Simulation summary

[DFT-r2SCAN] interstitial hydrogen in low-density amorphous InGaZnO4 (4.75 g/cm³), +1 charge state, OH with O bonded to Ga×2 (1.87/1.90 Å), d(H···O) = 1.7 Å to the next O (remark: a learned potential made the glass; this method's wavenumbers just missed their lab check): O-H stretching frequency in the harmonic approximation = 3018 cm^-1, interatomic distance of the O–H bond = 1.000 Å, net Bader charge of H = 0.64 e